With hybrid DFT (HSE06), we obtain for the (011) surface plane of Cs$_{3}$HgBr$_{5}$ (Pnma, no. 62) (outermost layer Br, subsurface Br and Cs, from the bulk band edges) an electron affinity of 3.36 eV.
With DFT (r2SCAN), we obtain for an electron trapped by its own lattice distortion in barium hexafluorogermanate (BaGeF$_{6}$) (R$\bar{3}$m, no. 166) a trapping energy of 1.64 eV, a level below conduction band of 4.24 eV, a distortion energy of 2.60 eV and a hopping barrier of 0.99 eV.
With hybrid DFT (HSE06), we obtain for the Cl$_{C}$ defect in boron carbide (B$_{4}$C) (Cm, no. 8) (crystallographic site 2a located at 0.57, 0, 0.92) a transition level above valence band (+3/+2) of 0.72 eV, a transition level below conduction band (+3/+2) of 3.07 eV, a transition level above valence band (+2/+1) of 1.19 eV, a transition level below conduction band (+2/+1) of 2.60 eV, a transition level above valence band (+1/0) of 2.23 eV and a transition level below conduction band (+1/0) of 1.56 eV.
With hybrid DFT (HSE06), we obtain for the (011) surface of AsPO4 (Pnma) (ending in As over O, from the bulk band edges) an ionization energy of 8.94 eV.
With DFT (r2SCAN), we obtain for the (110) surface plane of pyrite-type zinc diselenide (outermost layer Se, subsurface Zn$_{2}$Se$_{2}$) an outer atoms move out from slab middle (Se) of 0.12 Å.
With DFT (r2SCAN), we obtain for the (001) surface of CuMg2InS4 (I-42m) (ending in half a plane of CuIn over 2 S, from the bulk band edges) an ionization energy of 4.79 eV.
With r2SCAN with HSE06 band edges, we obtain for the Cl$_{O}$ defect in lanthanum disilicate (La$_{2}$Si$_{2}$O$_{7}$) (C2/m, no. 12) (on the 8j site with fractional coordinates 0.23, 0.14, 0.23) a transition level above valence band (+1/-1) of 4.59 eV and a transition level below conduction band (+1/-1) of 1.63 eV.
With r2SCAN with HSE06 band edges, we obtain for the V$_{Ga}$ defect in Ga$_{3}$AlP$_{4}$ (I$\bar{4}$2m, no. 121) (4d position, fractional coordinates 0, 0.5, 0.25, optimal growth conditions for forming this defect) a formation energy with Fermi level in mid gap of 3.19 eV.
Calculations on the (201) surface plane of Nb$_{2}$FeB$_{2}$ (P4/mbm, no. 127) (outermost layer B, subsurface Nb) with DFT (r2SCAN) yield a moment within spheres of topmost atoms (Fe) of 2.45 μB.
Calculations on an electron trapped by its own lattice distortion in aluminium selenide (Al$_{2}$Se$_{3}$) (Cc, no. 9) with DFT (r2SCAN) (remark: no self-trapped carrier was found) yield a trapping energy of 0.00 eV.
With r2SCAN with HSE06 band edges, we obtain for the V$_{Zn}$ defect in ZnBeSe$_{2}$ (I$\bar{4}$2d, no. 122) a unpaired electrons (charge -1) of 1 and a unpaired electrons (charge -2) of 0.00.
With r2SCAN+rVV10, we obtain for the V$_{Te}^{0}$ defect in Zn$_{4}$TeSe$_{3}$ (P$\bar{4}$3m, no. 215) (μ_Te at the Te-rich limit) a unrelaxed formation energy of 4.33 eV and a change of net moment of 0.0 μB.
Calculations on the Mg$_{In}$ defect in InAlSb$_{2}$ (P$\bar{4}$m2, no. 115) with hybrid DFT (HSE06) yield a transition level above valence band (0/-1) of 0.03 eV and a transition level below conduction band (0/-1) of 1.23 eV.
Calculations on interstitial oxygen diffusion in cadmium telluride (CdTe) (charge state 0) with RPA+ on HSE06's orbitals (remark: this method missed its lab check) yield a migration barrier (in all three dimensions) of 1.01 eV.
Calculations on interstitial Sr in Sr2PO3N (Pnma) with r2SCAN with HSE06 band edges (remark: further charges may be stable) yield a unpaired electrons (charge +2) of 0.00, a unpaired electrons (charge +1) of 1 and a unpaired electrons (charge 0) of 0.00.
Calculations on B$_{C}$-V$_{Si}$ in 4H-silicon carbide (P6$_{3}$mc, no. 186) with hybrid DFT (HSE06) (remark: B_C–v_Si(-2) can rearrange into a lower defect; B_C–v_Si can rearrange into a lower defect) yield a net spin moment (charge -2) of 1 μB.
With r2SCAN+rVV10, we obtain for Sn4SbSe7 (Cm) a nearest neighbours (Sn–Se) of 2.66 Å and a nearest neighbours (Sb–Se) of 2.67 Å.
Calculations on As$_{Si}$-C$_{O}$ in low quartz (silicon dioxide) with hybrid DFT (HSE06) (remark: As_Si–C_O can rearrange into a lower defect) yield a metastable transition level above valence band (-1/-2) of 7.58 eV and a metastable transition level below conduction band (-1/-2) of 0.20 eV.
With DFT (r2SCAN), we obtain for the V$_{Cr}^{0}$ defect in chromium aluminum carbide MAX phase (μ_Cr at the Cr-rich limit) a unrelaxed formation energy of 2.51 eV and a change of net moment of 2.4 μB.
With DFT (r2SCAN), we obtain for the (001) surface plane of Sr$_{2}$Ag$_{3}$Au (Cm, no. 8) (outermost layer Ag, subsurface Ag and Sr and, on the other side, outermost layer Ag, subsurface SrAu) a mean surface energy of 0.67 J/m² and a mean tensile surface stress averaged over directions of 0.3 N/m.
With r2SCAN+U, we obtain for the (10$\bar{1}$1) surface plane of TiTa$_{3}$O$_{6}$ (R$\bar{3}$, no. 148) (outermost layer O, subsurface O and Ta) a surface energy of 0.99 J/m2.
With r2SCAN+rVV10 with HSE06 band edges, we obtain for the Rb$_{Y}$ defect in Rb$_{2}$YScTe$_{4}$ (P2/m, no. 10) (remark: further charges may be stable) a transition level above valence band (-1/-2) of 0.32 eV and a transition level below conduction band (-1/-2) of 1.44 eV.
With r2SCAN+rVV10, we obtain for the (211) surface plane of Ba$_{12}$Ga$_{3}$O$_{4}$ (Im$\bar{3}$, no. 204) (outermost layer Ba, subsurface Ba and Ba and, on the other side, outermost layer Ba, subsurface Ba$_{2}$Ga$_{2}$O$_{2}$) a mean surface energy of 0.60 J/m² and a mean tensile surface stress averaged over directions of 0.4 N/m.
With hybrid DFT (HSE06), we obtain for monoclinic Sr2MnWO6 (0 1 0) (P21/c, no. 14) (top layer O, then O, from the bulk band edges) an electron affinity of 2.82 eV.
Calculations on the Ge$_{N}$ defect in wurtzite-derived magnesium germanium nitride (crystallographic site 4a located at 0.1, 0.14, 0.41) with r2SCAN with HSE06 band edges (remark: further charges may be stable) yield a zero phonon line (hole capture at charge -1) of 2.84 eV, a relaxation energy (hole capture at charge -1) of 0.54 eV, a mean phonon energy (hole capture at charge -1) of 61 meV, a lower bound on the Huang Rhys factor (hole capture at charge -1) of 8.9, a classical barrier to nonradiative capture (hole capture at charge -1) of 2.42 eV and an emission peak if radiative (hole capture at charge -1) of 2.29 eV.
With r2SCAN with HSE06 band edges, we obtain for the Cl$_{O}$ defect in lithium hexatitanate (Li$_{2}$Ti$_{6}$O$_{13}$) (C2/m, no. 12) (4i site at (0.16, 0, 0.9)) (remark: further charges may be stable) a transition level above valence band (+1/0) of 3.88 eV and a transition level below conduction band (+1/0) of 0.75 eV.
With hybrid DFT (HSE06), we obtain for the v$_{V}$ defect in vanadium(V) oxide (V$_{2}$O$_{5}$) (Pnma, no. 62) (Wyck. 4c, x/a = 0.37, y/b = 0.25, z/c = 0.02) (remark: further charges may be stable) a transition level above valence band (+3/+2) of 0.41 eV, a transition level below conduction band (+3/+2) of 3.15 eV, a transition level above valence band (+2/0) of 1.59 eV, a transition level below conduction band (+2/0) of 1.97 eV, a transition level above valence band (0/-1) of 1.93 eV and a transition level below conduction band (0/-1) of 1.63 eV.
With DFT (r2SCAN), we obtain for the (001) surface of RuIn3 (P42/mnm) (ending in half a plane of In over In) a work function of 4.05 eV.
With DFT (r2SCAN), we obtain for the (010) surface plane of La$_{3}$ONSe$_{2}$ (C2/m, no. 12) (outermost layer La$_{3}$ONSe$_{2}$, subsurface La$_{3}$ONSe$_{2}$, from the bulk band edges) an electron affinity of 2.14 eV.
Calculations on the Ga$_{Be}$ defect in wurtzite beryllium selenide (in the growth environment that most promotes this defect) with r2SCAN with HSE06 band edges yield a formation energy with Fermi level in mid gap of 1.17 eV.
With DFT (r2SCAN), we obtain for the (110) surface plane of copper(II) tungstate (CuWO$_{4}$) (P$\bar{1}$, no. 2) (outermost layer O, subsurface WO) an outer atoms move out from slab middle (O) of 0.47 Å.
Calculations on TiSnSe$_{4}$ (C2/m, no. 12) with r2SCAN+rVV10 yield a computed band gap of 0.00 eV.